First-principles data

Crystal & System & Theory & Remark & Result \\
\hline
the reaction MoO2(NH2)Br2* → MoO2(HBr)(NH)Br* on Mo/N-terminated β-Mo2N(001) & - & optB88-vdW//rev-vdW-DF2 & this method puts whole depositions too far uphill & energy change of the surface reaction, each species adsorbed on its own 1.59 eV \\
Si(111) with a full monolayer of H in on-top sites & band of the Si-H stretch of SiH bonded to three Si (4 modes per cell) at the reacting site before the step Si-H* + MoO2Cl2 → Si-MoO2Cl* + HCl, 1.2 nm² cell & r2SCAN+rVV10 & - & lowest harmonic normal-mode frequency within the band 2144 cm⁻¹; ν̃_harm of the band's highest-wavenumber component 2150 cm⁻¹ \\
a-In–Ga–Zn–O with cation ratio In:Ga:Zn = 2:1:2 & O atom (neighbours Ga at 1.84 Å (which has 4 O), Zn at 1.98 Å (4 O), Zn at 2.05 Å (3 O), Zn at 2.08 Å (4 O); 2.99 Å from the defect) at an O vacancy holding two H (charge 0; as two H on metals; the missing O was bonded to 1 In, 1 Ga and 2 Zn; nearest metals Zn at 2.0 Å, Zn at 2.0 Å, Ga at 2.5 Å, In at 2.8 Å and Zn at 3.1 Å) & HSE06 on r2SCAN geometries & such values missed their lab check; a learned potential made the glass; includes a lasting rearrangement of the glass; the sign means little, as η is near 1 & ¹⁷O NMR quadrupolar coupling parameter C_Q -2.59 MHz; asymmetry parameter η of the electric field gradient tensor 0.97 \\
m-Hf$_{0.5}$Zr$_{0.5}$O$_2$ (space group P21/c) with substitutional Y at 12.5% and Ge at 6.25% of cation sites plus charge-compensating vacancies at 3.12% of O sites & stress-free, one quasi-random Hf13Zr13Y4Ge2O62 cell & r2SCAN+rVV10 & - & mean Bader charge on Y atoms 2.24 e; mean Bader charge on Hf atoms 2.71 e; mean Bader charge on Zr atoms 2.68 e; mean Bader charge on Ge atoms 2.50 e; mean Bader charge on O atoms -1.36 e \\
a-In–Ga–Zn–O with cation ratio In:Ga:Zn = 1:1:4 & H atom (neighbours Zn at 1.64 Å (which has 3 O), Zn at 1.73 Å (3 O); nearest O at 2.80 and 2.86 Å) at an O vacancy holding one H (charge +1; as H on metal; the missing O was bonded to 4 Zn; nearest metals Zn at 2.1 Å, Zn at 2.3 Å, Zn at 2.4 Å, Zn at 2.6 Å and Zn at 3.3 Å) & HSE06 on r2SCAN geometries & such values missed their lab check, which had only other elements; a learned potential made the glass; includes a lasting rearrangement of the glass & ²H quadrupolar coupling constant (C_Q) 0.058 MHz; asymmetry parameter η of the electric field gradient tensor 0.51 \\
dissociative electron attachment to gas-phase PS$_2$ yielding S⁻ and PS & - & CCSD(T)//ωB97X-D3(BJ) & not checked against measurements & thermodynamic threshold energy at 0 K 1.05 eV \\
bare C54-TiSi2(001) & reaction [C5H7O2]* + Ru(tmm)(CO)3 → [C5H7O2]Ru(tmm)(CO)2* + CO (Ru(tmm)(CO)3 = tricarbonyl(trimethylenemethane)ruthenium) at a full inhibitor layer of acetylacetone (enol) (bound by Hacac → C5H7O2* + H*; 2.6 per nm²), less one molecule per cell,, 1.57 nm² cell & r2SCAN+rVV10 & not checked against measurements; the slab has a lower form & energy of the adsorbed products relative to the separated reactants -0.87 eV \\
lone nickel (Ni) atom on free-standing pristine monolayer h-BN, lattice stretched 6% in both in-plane directions & - & rev-vdW-DF2 on r2SCAN+rVV10 geometries & the same calculation in r2SCAN+rVV10 missed its lab check & −ΔE$_{ads}$ at the most stable site, relative to the free atom 1.54 eV; transition-state energy for penetration relative to the free atom 0.70 eV \\
gas-phase dissociation SnCl3(NHMe) → SnCl3 + NHMe & - & ωB97M-V//ωB97X-D3(BJ) & not checked against measurements & D_0 2.73 eV \\
cubic rocksalt (B1) Al$_{0.83}$Sc$_{0.17}$N with 2.08% indium substitution on the cation sublattice & stress-free, one quasi-random Al39Sc8InN48 cell & r2SCAN meta-GGA & the same calculation in HSE06 missed its lab check & calculated electronic band gap (counting any defect levels) 2.65 eV \\
gas-phase reaction SeH(OSiMe3) → Se + SiMe3(OH) & - & CCSD(T)//PBE0-D3(BJ) & not checked against measurements & ΔH_298K for the reaction 79.9 kJ/mol \\
formation of [ZnCl$_3$(H$_2$O)]⁻ from [ZnCl$_2$(H$_2$O)$_2$] and Cl⁻ in water with release of H$_2$O & - & ωB97M-V/SMD//B3LYP-D4 with no outer waters & this method missed its lab check; the method's mean absolute error on like measurements is 8.1 log units & base-10 logarithm of the binding constant K at 25 °C 8.4; standard reaction free energy ΔG° at 25 °C -47.9 kJ/mol \\
rearranged form of amorphous SiO2 with F & one impact of a neutral 15 eV Ar atom, incident along the normal, on a line that passes 0.56 Å from F 1.4 Å below the top and 0.92 Å from Si 2.3 Å below the top, slab at 0 K, at the moment of the greatest force on the projectile & r2SCAN molecular dynamics & one trajectory, not a mean; a learned potential made the glass & net force on the projectile 17.7 eV/Å; projectile–F nearest-neighbor distance 1.75 Å; depth of the impinging particle referenced to the topmost atom of the host (positive downwards) -0.03 Å \\
Ru(0001) surface with a 1/4 ML p(2×2) oxygen adlayer in hcp hollow sites & C atom (in C7H5O2Ru; bonded to H, 2 C and Ru; one of 5 alike) of reacted RuCpEt(CO)2 (split into C7H5O2Ru (on Ru) and C2H5 (on Ru)), coverage 0.99 per nm² & PBEsol ΔSCF on r2SCAN+rVV10 geometries & not checked against measurements; other products may be lower & core-level C 1s binding-energy shift (relative to C bonded to H, 2 C and Ru in gaseous RuCpEt(CO)2, after adding the adsorbate-free surface's work function) -0.83 eV \\
ZrO$_2$:Be (Pca2₁, 3.12% cation-site substitution, 1.56% of O sites vacant for charge balance) & (001) film at +2% biaxial strain, one quasi-random Zr31BeO63 cell, single domain, axis 1 the long one and 3 along the polarization as counted from fluorite & DFT (PBEsol) & not checked against measurements & effective piezoelectric coefficient d$_{33}$,f of a clamped film along the film normal -9.10 pm/V \\
otherwise H-covered 4H-SiC(0001) with bilayer steps & reaction C2H4(g) → C2H4* (addition to dangling bonds; one C atom bonds to the bare site) at a bare C atom at a step's edge, a neighbouring C bears H, 2.62 nm² cell & ωB97M-V//r2SCAN+rVV10 with a CCSD(T) cluster correction & r2SCAN+rVV10 missed its lab check on barriers & surface reaction barrier from the adsorbed reactant, E$_{act}$ 0.44 eV; transition-state energy relative to the separated reactants 0.16 eV; activation energy of the reverse reaction 0.67 eV; overall activation energy, largest rise from any state to a later one 0.44 eV \\
hydroxylated α-Al$_2$O$_3$(0001) with a bridging OH density of 15.3 nm⁻² & band of the O-H stretch of hydrogen-bonded OH bonded to two Al (the 3rd highest in wavenumber of 3 such; one mode per cell) at the reacting site after the step O-H* + SiMe3Cl → O-SiMe3* + HCl, 1.4 nm² cell & HSE06-D3(BJ) & the product may have lower forms & mean internuclear distance r of the bonds taking part in the stretch 0.959 Å \\
anation of aqueous [YCl(H$_2$O)$_7$]²⁺ by Cl⁻ yielding [YCl$_2$(H$_2$O)$_6$]⁺ + H$_2$O & - & ωB97M-V/SMD//B3LYP-D4 with 12 explicit outer waters & this method missed its lab check; the method's mean absolute error on like measurements is 1.8 log units; a species may have a lower form & base-10 logarithm of the binding constant K at 25 °C -3.7; standard reaction free energy ΔG° at 25 °C 21.1 kJ/mol \\
gas-phase reaction BH2F → BF + H2 & - & PBE0-D3(BJ) & - & magnitude of the imaginary vibrational wavenumber at the saddle point 1591 cm⁻¹; shortest B-H distance in the transition state (breaking bond) 1.222 Å; longest B-H distance in the transition state (breaking bond) 1.628 Å; length of the forming H-H bond at the TS 1.127 Å \\
amorphous Ga-Zn mixed oxide with a molar Ga-to-Zn ratio of 1:1 & O atom (neighbours Ga at 1.83 Å (which has 4 O), Zn at 2.07 Å (4 O), Zn at 2.07 Å (4 O), Zn at 2.08 Å (3 O); 3.25 Å from the defect) at an O vacancy (charge +1; the missing O was bonded to 2 Ga and 1 Zn; nearest metals Ga at 1.5 Å, Ga at 2.0 Å, Zn at 2.1 Å, Ga at 3.3 Å and Ga at 3.4 Å) & LAK on r2SCAN geometries & not checked against measurements; a learned potential made the glass; this form is never the stable one in HSE06 & ¹⁷O Fermi contact term -36.2 MHz; ¹⁷O hyperfine tensor eigenvalue closest to zero -26.4 MHz; principal ¹⁷O hyperfine coupling constant of intermediate magnitude -26.8 MHz; largest-magnitude principal value of the ¹⁷O hyperfine tensor -55.5 MHz \\
otherwise clean Al0.5Ga0.5As(110) & reaction H* + H* → H2(g) (recombinative desorption) at two bonded surface atoms (Ga-H and As-H), 1.36 nm² cell & RPBE//r2SCAN+rVV10 & not checked against measurements; one random arrangement of the alloy & E$_{rxn}$ to fully separated products -0.19 eV; reaction energy to the adsorbed products, before desorption -0.11 eV; desorption energy of the volatile product -0.08 eV \\
the Σ37 (610)[001] symmetric tilt grain boundary in CsCl-type NiAl & - & RPBE & not checked against measurements & specific grain boundary energy 0.904 J/m2 \\
the reaction CH2* + O* → CH* + OH* on Ir(111) & - & optB88-vdW//rev-vdW-DF2 & the same calculation in rev-vdW-DF2 missed its lab check & barrier height from the separately adsorbed reactants 1.36 eV \\
a-In–Ga–Zn–O with cation ratio In:Ga:Zn = 1:2:1 & Zn atom (neighbours O at 1.93, 1.98, 2.02 and 2.04 Å; nearest metal Ga at 2.82 Å; 3.84 Å from the defect) at an O vacancy (charge +1; the missing O was bonded to 1 In and 2 Ga; nearest metals Ga at 1.6 Å, Ga at 2.8 Å, In at 2.8 Å, In at 2.9 Å and Zn at 3.2 Å) & r2SCAN meta-GGA & a learned potential made the glass; this form is never the stable one in HSE06 & s-orbital spin population in the atom's PAW sphere 0.003 electrons; p contribution to the atom's net spin in its projector augmented-wave (PAW) sphere 0.000 electrons; d-orbital spin population in the atom's PAW sphere 0.002 electrons \\